First-principles data

Cu₂AgAsS₄ (space group C2) by rMS-RPBEl (remark: doubtful: it includes the strain energy of another functional's geometry) -> E_mix (ref. Cu₃AsS₄ and Ag₃AsS₄, both I4̄2m) 22.32 meV/atom